Computed values

SiHI2 adsorbed on Ni/Si-terminated NiSi(111) precovered with 1.9 acac per nm² (1.54 nm² cell, acac: acetylacetonate) was studied in optB88-vdW//rev-vdW-DF2 (remark: the same calculation in rev-vdW-DF2 missed its lab check on clean surfaces; an adsorbed state may be short-lived; the clean surface's cell may differ in width), where its shift in adsorption energy vs. the clean surface (positive if weaker) equals 0.17 eV.
Mo((CH3)3CN)2Cl2 adsorbed on Mo(110) precovered with 3.4 C2H5 per nm² (1.75 nm² cell) was studied in RPBE//rev-vdW-DF2 (remark: the same calculation in rev-vdW-DF2 missed its lab check on clean surfaces; it may split as it lands; an adsorbed state may be short-lived), where its shift in adsorption energy vs. the clean surface (positive if weaker) equals 2.24 eV.
Within RPBE//rev-vdW-DF2, the CH$_{3}$O adsorbate on Rh(111) with an existing adlayer of 1.9 C5H4Me per nm² (1.57 nm² cell) (remark: the same calculation in rev-vdW-DF2 missed its lab check on clean surfaces; the clean surface's cell may differ in width) is found to have a shift in adsorption energy vs. the clean surface (positive if weaker) of 0.18 eV.